First-principles data

[r2SCAN meta-GGA] monoclinic Ca2LaS4Y (No. 10): electrons per atom (filled shells, La 5d) = 2.2, electrons per atom (filled shells, La 4f) = 0.2, band centre from the Fermi level (filled shells, La 4f) = -3.23 eV, electrons per atom (filled shells, Y 4d) = 2.0, electrons per atom (filled shells, S 3p) = 5.0, band centre from the Fermi level (filled shells, S 3p) = -4.79 eV